First-principles data

When hexagonal Sc2Co12P7 (space group P-6, no. 174) is calculated with r²SCAN + spin-orbit coupling, the MAE density is 0.23 MJ/m³, the E_MAE is 0.12 meV per magnetic atom, the μ₀H_a is 2.0 T, the magnetic hardness parameter κ is 1.80 and the upper bound on (BH)_max is 18 kJ/m³.
We ran DFT (r2SCAN) on the Mössbauer hyperfine parameters of 193Ir in orthorhombic La3IrSn2 (space group Pnma, no. 62) and found that its electric quadrupole splitting at the iridium nucleus is 8.08 mm/s, its electric field gradient V_zz at Ir is 52.0 ×10²¹ V/m² and its asymmetry parameter of the electric field gradient at Ir is 0.23.
We ran DFT (r2SCAN) on orthorhombic Sc6AuGa5 (space group Cmmm, no. 65) and found that its electric field gradient V_zz at Au is 1.02 ×10²¹ V/m², its asymmetry parameter of the electric field gradient at Au is 0.89, its Au quadrupolar coupling constant C_Q (absolute value) is 13.4 MHz and its highest NQR transition frequency for Au is 7.56 MHz.
When YRhIrB2 (space group I-4m2) is calculated with DFT (r2SCAN), the electric field gradient V_zz at Ir is 20.5 ×10²¹ V/m² and the asymmetry parameter of the electric field gradient at Ir is 0.00.
When Ni7IrZn4 (space group P-1) is calculated with DFT (r2SCAN), the electric field gradient V_zz at Ir is 10.6 ×10²¹ V/m², the asymmetry parameter of the electric field gradient at Ir is 0.30, the Ir quadrupolar coupling constant C_Q (absolute value) is 208 MHz and the highest NQR transition frequency for Ir is 106 MHz.
We ran r²SCAN with hybrid band edges on the interface between a-Al0.8Si0.2O0.97N0.42 and GaN (remark: a learned potential made the glass; this method missed its lab check) and found that its ΔE_v (barrier for holes) is 0.067 eV.
When monoclinic KSe3 (space group C2, no. 5) is calculated with r²SCAN + spin-orbit coupling (remark: The undoped crystal's own electrons and holes change the coefficient by 10 μV/K or more up to 10¹⁸ per cm³ at 600 K and up to 10¹⁹ at 900 K, and the second set's often at heavier doping and lower temperature too. Those values, of which some even have their sign reversed, hang on the gap, and on giving electrons and holes the same relaxation time. r2SCAN usually makes a gap too narrow. HSE06 gives these bands a gap of 1.12 eV), the Seebeck coefficient α (undoped, direction of maximum σ, T = 300 K) is -357 μV K⁻¹.
When tetragonal LaIrCN (space group P4/nmm, no. 129) is calculated with DFT (r2SCAN), the Ir quadrupolar coupling constant C_Q (absolute value) is 255 MHz, the highest NQR transition frequency for Ir is 128 MHz and the electric field gradient V_zz at C is -1.76 ×10²¹ V/m².
When triclinic CaAg2F6 (space group P-1, no. 2) is calculated with r²SCAN+rVV10, the electric field gradient V_zz at Ag is -18.2 ×10²¹ V/m², the asymmetry parameter of the electric field gradient at Ag is 0.40, the electric field gradient V_zz at Ca is -1.33 ×10²¹ V/m², the asymmetry parameter of the electric field gradient at Ca is 0.81, the Ca quadrupolar coupling constant C_Q (absolute value) is 1.31 MHz and the highest NQR transition frequency for Ca is 0.262 MHz.
When Ca2EuSbO6 (space group Pc) is calculated with DFT (r2SCAN), the occupation n_5d per Eu atom is 1.2, the occupied Eu 5d band centre relative to the VBM is -2.37 eV, the occupation n_4f per Eu atom is 6.2, the occupied Eu 4f band centre relative to the VBM is -0.86 eV, the occupation n_5s per Sb atom is 0.7 and the occupied Sb 5s band centre relative to the VBM is -7.21 eV.
When monoclinic Ba6Sn2P (space group P21/c, no. 14) is calculated with hybrid DFT (HSE06), the theoretical lowest direct bandgap is 0.82 eV and the theoretical band-gap energy (incl. SOC) is 0.73 eV.
We ran DFT (r2SCAN) on the Mössbauer hyperfine parameters of 193Ir in tetragonal Ti3WIr2 (space group P4/mmm, no. 123) and found that its electric quadrupole splitting at the iridium nucleus is -2.97 mm/s, its electric field gradient V_zz at Ir is -19.3 ×10²¹ V/m² and its asymmetry parameter of the electric field gradient at Ir is 0.00.